DFT results

Within DFT-HSE06, an N atom (bonded to 1 Si at 1.85 Å and 3 Ga at 1.94 to 2.00 Å; bonded to the added Si; 1.4 Å into the GaN from the interface at the Ga face (0001) of GaN) at a Ga dangling bond (backed by three N) with Si in place of the Ga (charge 0; 0.6 Å into the GaN from the interface at the Ga face (0001) of GaN) in a stack of SiO2/GaN (polar faces) (remark: one small model of the interface) is found to have an IAO-derived net atomic charge q(N) in the ground state of -0.87 e.